DFT results

intermetallic La2Rh2Au (Cmmm), neutral Au vacancy, 25-atom simulation cell | BEEF-vdW | density of states within about 0.4 eV of the Fermi energy: 0.641 states/eV per atom
TiRh8 (I4/mmm), (110) surface, 22.8 Å film | r2SCAN+SOC (remark: doubtful: it includes the strain energy of another functional's geometry) | surface energy per unit area: 2.41 J/m²
iron trigallide (FeGa3) (P42/mnm), Mn-for-Ga substitution (3-fold site), 1 in every 24 substituted | r2SCAN (remark: doubtful) | substitution energy E_sub: 0.82 eV
HfTaTi2Se8 (hafnium tantalum titanium selenide) (Cm), neutral Se self-interstitial, 36-atom host supercell, chemical potentials taken from the elemental phases | MACE-MPA-0 (machine-learned potential) (remark: doubtful: it includes the strain energy of another functional's geometry) | E_f: 2.11 eV